Simulation summary

Task: estimate the hybrid DFT (HSE06) result for TaAu$_{5}$ in Amm2, no. 38.
Answer: density of states within about 0.4 eV of the Fermi level 0.403 states/eV per atom

Task: estimate the OFR2 result for Bi substituting for Ir (site 2 of 2) in TaIr in Pmma (1 in 12).
Answer: density of states within about 0.4 eV of the Fermi level 0.720 states/eV per atom

Q: What does HSE03 give for CaMg5Pt6 in Cmmm?
A: The density of states within about 0.4 eV of the Fermi level is 0.201 states/eV per atom.

Q: What does DFT-LDA give for Zn substituting for Cu in YCu6O8Cl in Fm-3m (1 in 12)?
A: The density of states within about 0.4 eV of the Fermi level is 0.416 states/eV per atom.

Task: estimate the hybrid DFT (HSE06) result for a neutral Sb-site vacancy in a sheet of Cu$_{2}$Sb$_{2}$Se$_{5}$ (supercell of 36 atoms).
Answer: density of states within about 0.4 eV of the Fermi level 0.326 states/eV per atom

Task: estimate the DFT (PBEsol) result for Au$_{8}$Cu in I4/mmm, no. 139.
Answer: density of states within about 0.4 eV of the Fermi level 0.273 states/eV per atom

Task: estimate the WC result for a neutral Ga-site vacancy in Ti$_{5}$Fe$_{4}$Ga in P4/mmm, no. 123 (supercell of 40 atoms).
Answer: density of states within about 0.4 eV of the Fermi level 0.639 states/eV per atom

Q: What does DFT (PBEsol) give for a neutral interstitial O atom in VCr$_{2}$AlB$_{4}$ in Pmmm, no. 47 (supercell of 32 atoms)?
A: The density of states within about 0.4 eV of the Fermi level is 0.358 states/eV per atom.

Task: estimate the DFT (r2SCAN) result for Zn substituting for Al (10-fold site) in ScV4Al8 in I4/mmm (1 in 16).
Answer: density of states within about 0.4 eV of the Fermi level 0.644 states/eV per atom

Q: What does hybrid DFT (HSE06) give for a F atom occupying a C lattice site (next to 6 Ta) in Ta$_{3}$Ti$_{2}$V$_{2}$C$_{7}$ in R-3m, no. 166 (14.3% F substitution)?
A: The density of states within about 0.4 eV of the Fermi level is 0.267 states/eV per atom.

Task: estimate the GFN1-xTB (tight binding) result for Ge$_{5}$Si$_{2}$C in Pm, no. 6.
Answer: density of states within about 0.4 eV of the Fermi level 0.196 states/eV per atom

Q: What does hybrid DFT (HSE06) give for Ba$_{3}$Au$_{8}$Sn$_{3}$ in C2/m, no. 12?
A: The density of states within about 0.4 eV of the Fermi level is 0.361 states/eV per atom.

Q: What does vdW-DF-cx give for a neutral Cu self-interstitial in Hf$_{2}$Cu$_{2}$Ga in P4/mbm, no. 127 (supercell of 30 atoms)?
A: The density of states within about 0.4 eV of the Fermi level is 0.618 states/eV per atom.

Task: estimate the hybrid DFT (HSE06) result for a Mg atom occupying a Sc lattice site in BaSc$_{2}$Pt$_{2}$ in I4/mmm, no. 139 (1 out of 10).
Answer: density of states within about 0.4 eV of the Fermi level 0.562 states/eV per atom

Task: estimate the DFT-LDA result for P substituting for S (site 2 of 3) in Sc6SeS5 in C2/m (1 in 20).
Answer: density of states within about 0.4 eV of the Fermi level 0.525 states/eV per atom

Task: estimate the DFT (r2SCAN) result for a Cl atom occupying a Br lattice site (5-fold site) in K$_{2}$NiBr$_{5}$ in P4/mmm, no. 123 (1 out of 20) (remark: doubtful: the cells may differ in a second way, such as a distortion that only some of them made, so their differences needn't come from the stated change).
Answer: density of states within about 0.4 eV of the Fermi level 0.210 states/eV per atom, spin polarisation near the Fermi level 9.10 %, net spin moment of the cell 0.494 μB and largest spin moment on one atom 1.130 μB

Q: What does DFT (PBEsol) give for a neutral Sn vacancy in La2Ga2Sn in P4/mbm (30-atom cell)?
A: The density of states within about 0.4 eV of the Fermi level is 0.733 states/eV per atom.

Q: What does hybrid DFT (HSE06) give for an O atom occupying a C lattice site (site 2 of 2) in Y$_{2}$C$_{2}$Se in P-1, no. 2 (1 out of 12) (remark: doubtful: the cell isn't fully relaxed)?
A: The density of states within about 0.4 eV of the Fermi level is 0.178 states/eV per atom.

Task: estimate the r2SCAN+rVV10 result for Sc6As2P3S in P-1.
Answer: density of states within about 0.4 eV of the Fermi level 0.197 states/eV per atom

Task: estimate the DFT (r2SCAN) result for a neutral interstitial He atom in Sr$_{3}$YIr$_{8}$ in Cm, no. 8 (supercell of 36 atoms).
Answer: density of states within about 0.4 eV of the Fermi level 0.703 states/eV per atom

Task: estimate the MVS result for K2NbCl6 in P-3m1.
Answer: density of states within about 0.4 eV of the Fermi level 0.760 states/eV per atom

Q: What does r2SCAN+SOC give for a neutral Sn-site vacancy (site 5 of 5) in La$_{3}$ScSn$_{12}$ in P4/mmm, no. 123 (supercell of 32 atoms)?
A: The density of states within about 0.4 eV of the Fermi level is 0.528 states/eV per atom.

Task: estimate the hybrid DFT (HSE06) result for a neutral B-on-Ni antisite in HfNi$_{2}$B$_{2}$ in I4/mmm, no. 139 (supercell of 25 atoms).
Answer: density of states within about 0.4 eV of the Fermi level 0.355 states/eV per atom

Task: estimate the DFT (PBEsol) result for a neutral Ir-site vacancy (site 1 of 3) in Ti$_{6}$Ir$_{5}$ in Cmmm, no. 65 (supercell of 33 atoms).
Answer: density of states within about 0.4 eV of the Fermi level 0.843 states/eV per atom